V₂Cu (Fmmm, orthorhombic) (in the V₂Pd lattice) was studied in HSE06, where its calculated energy gap equals 0.00 eV.
HfZr₂N (C2, monoclinic) was studied in MS-PBEl, where its electronic DOS in a window of about ±0.2 eV centered on the Fermi energy equals 0.515 states/eV per atom.
Within r²SCAN+D3(BJ)-ATM, CaTiF₆ (Fm3̄m, cubic) is found to have a lowest optical phonon frequency at Γ (imaginary shown as negative) of -28.25 cm-1, an average high-frequency dielectric constant of 2.054, a directionally averaged long-wavelength refractive index of 1.433 and a double refraction (n_e − n_o) of 0.000.
Within PBEsol, In₂Al₃GaAs₄P₂ (Cm, monoclinic) (under 2 GPa) is found to have a lowest optical phonon frequency at Γ (imaginary shown as negative) of 30.05 cm-1.
Within PBEsol, Mo₂Ru₂CoIrSi₆ (Fmm2, orthorhombic) (+2.4% [010]/[001] shear strain) (remark: without LO-TO splitting) is found to have a top zone-centre optical mode of 379 cm-1.
PdAuIn₂ (Immm, orthorhombic) was studied in r2SCAN, where its electronic DOS in a window of about ±0.4 eV centered on the Fermi energy equals 0.251 states/eV per atom and its highest Γ-point phonon frequency of the simulation cell equals 145.4 cm-1.
Within PET-OMAD-S (machine-learned potential), YRuIr (Imma, orthorhombic) (+3% equibiaxial strain in (001)) is found to have a mean atomic volume of 17.7 Å³ per atom.
Dy₂AsO₂ (I4/mmm, tetragonal) was studied in HSE06, where its calculated energy gap equals 0.00 eV.